At the r²SCAN+rVV10//rev-vdW-DF2 level, I adatom on Ir(111) at an hfac precoverage of 1.9×10¹⁴ cm⁻² (1.61 nm² cell, hfac: hexafluoroacetylacetonate) (remark: the same calculation in rev-vdW-DF2 missed its lab check on clean surfaces; the clean surface's cell may differ in width) shows an E$_{ads}$ − E$_{ads}$(clean surface), positive if weaker of 0.06 eV.
At the r²SCAN+rVV10//rev-vdW-DF2 level, Al(C2H5)3 adsorbed on Al-terminated θ-CuAl2(001) precovered with 1.1 iPr-amd per nm² (1.83 nm² cell, iPr-amd: N,N'-diisopropylacetamidinate) (remark: the same calculation in rev-vdW-DF2 missed its lab check on clean surfaces; the surface itself rearranges; the layer rearranges into a higher form than its reference, and a lower one may exist; the clean surface's cell may differ in width) shows an E$_{ads}$ − E$_{ads}$(clean surface), positive if weaker of 0.06 eV.
According to r²SCAN+rVV10//rev-vdW-DF2, Co(iPr-amd)2 adsorbed on Si-terminated CoSi2(111) precovered with 0.7 iPr-amd per nm² (1.49 nm² cell, iPr-amd: N,N'-diisopropylacetamidinate) (remark: the same calculation in rev-vdW-DF2 missed its lab check on clean surfaces; may be bound too weakly, as this method favours another spin; it binds differently on the clean surface) has an E$_{ads}$ − E$_{ads}$(clean surface), positive if weaker of 1.13 eV.
According to rev-vdW-DF2, adsorbed SiH$_3$Cl on iPr-dad-precovered (0.6 nm⁻²) Ni/Si-terminated NiSi(111) (1.54 nm² cell, iPr-dad: 1,4-diisopropyl-1,4-diazabutadiene) (remark: this method missed its lab check on clean surfaces; an adsorbed state may be short-lived; the clean surface's cell may differ in width) has an E$_{ads}$ − E$_{ads}$(clean surface), positive if weaker of -0.03 eV.
According to rev-vdW-DF2, TaBr$_5$ on the Si-terminated (10$\bar{1}$2) surface of TaSi$_2$ precovered with 7.9 Cl/nm² (periodic surface cell of 1.53 square nanometres) (remark: this method missed its lab check on clean surfaces; the surface itself rearranges; the layer rearranges into a lower form than its reference; an adsorbed state may be short-lived; may include a further rebuilding of the surface; the clean surface was searched harder than the layer; it binds differently on the clean surface) has an E$_{ads}$ − E$_{ads}$(clean surface), positive if weaker of 1.71 eV.
According to rev-vdW-DF2, NH$_2$NH adsorbed on Ru(0001) precovered with hexafluoroacetylacetonate at 1.3 per nm² (1.59 nm² cell, hfac: hexafluoroacetylacetonate) (remark: this method missed its lab check on clean surfaces; the clean surface's cell may differ in width) has an E$_{ads}$ − E$_{ads}$(clean surface), positive if weaker of -0.44 eV.
At the RPBE//rev-vdW-DF2 level, C$_6$H$_6$-precovered Mo(321) (1.2 C$_6$H$_6$ per nm²) with adsorbed CH$_2$OH (periodic surface cell of 1.67 square nanometres) (remark: the same calculation in rev-vdW-DF2 missed its lab check on clean surfaces; the clean surface's cell may differ in width) shows an E$_{ads}$ − E$_{ads}$(clean surface), positive if weaker of 0.13 eV.
At the RPBE//rev-vdW-DF2 level, SiH3Cl adsorbed on Si-terminated tetragonal MoSi2(112) precovered with 1.8 C6H6 per nm² (1.65 nm² cell) (remark: the same calculation in rev-vdW-DF2 missed its lab check on clean surfaces; the clean surface's cell may differ in width) shows an E$_{ads}$ − E$_{ads}$(clean surface), positive if weaker of 0.06 eV.
At the r²SCAN+rVV10//rev-vdW-DF2 level, CH$_3$ on NiAl(110) (Al/Ni termination) precovered by 1-dimethylamino-2-propoxide at 2.4 per nm² (1.64 nm² cell, dmap: 1-dimethylamino-2-propoxide) (remark: the same calculation in rev-vdW-DF2 missed its lab check on clean surfaces; the layer rearranges into a lower form than its reference; the clean surface's cell may differ in width) shows an E$_{ads}$ − E$_{ads}$(clean surface), positive if weaker of 0.11 eV.
At the optB88-vdW//rev-vdW-DF2 level, Al(CH$_3$)$_3$ on the Al-terminated (110) surface of Al$_3$Ti precovered with 8.6 Br/nm² (periodic surface cell of 1.4 square nanometres) (remark: the same calculation in rev-vdW-DF2 missed its lab check on clean surfaces; the surface itself rearranges; the layer rearranges into a lower form than its reference; an adsorbed state may be short-lived; it may split as it lands; the layer has a lower arrangement that the search missed; may include a further rebuilding of the surface; it binds differently on the clean surface) shows an E$_{ads}$ − E$_{ads}$(clean surface), positive if weaker of 0.27 eV.
According to optB88-vdW//rev-vdW-DF2, CH$_2$CH$_2$OH(ads) on Rh(111) precovered with cyclopentadienyl (Cp) groups at 1.9 per nm² (periodic surface cell of 1.57 square nanometres) (remark: the same calculation in rev-vdW-DF2 missed its lab check on clean surfaces; the clean surface's cell may differ in width) has an E$_{ads}$ − E$_{ads}$(clean surface), positive if weaker of 0.11 eV.
According to optB88-vdW//rev-vdW-DF2, Ti(CH3)2Cp2 adsorbed on Si-terminated C54-TiSi2(111) precovered with 8.8 Cl per nm² (periodic surface cell of 1.82 square nanometres) (remark: the same calculation in rev-vdW-DF2 missed its lab check on clean surfaces; the surface itself rearranges; the layer rearranges into a lower form than its reference; may include a further rebuilding of the surface; it binds differently on the clean surface) has an E$_{ads}$ − E$_{ads}$(clean surface), positive if weaker of -0.17 eV.
At the optB88-vdW//rev-vdW-DF2 level, Si2H6 adsorbed on Si-terminated NbSi2(10-12) precovered with 7.8 CH3 per nm² (1.53 nm² cell) (remark: the same calculation in rev-vdW-DF2 missed its lab check on clean surfaces; the surface itself rearranges; an adsorbed state may be short-lived; it may split as it lands; may include a further rebuilding of the surface; it binds differently on the clean surface) shows an E$_{ads}$ − E$_{ads}$(clean surface), positive if weaker of 0.39 eV.
At the rev-vdW-DF2 level, the Al(CH$_3$)$_2$ adsorbate on the Al$_3$Sc(111) slab with mixed Al–Sc termination and a pre-existing Cl adlayer of 8.6 atoms/nm² (periodic surface cell of 1.16 square nanometres) (remark: this method missed its lab check on clean surfaces; the layer rearranges into a higher form than its reference, and a lower one may exist; it binds differently on the clean surface) shows an E$_{ads}$ − E$_{ads}$(clean surface), positive if weaker of 0.18 eV.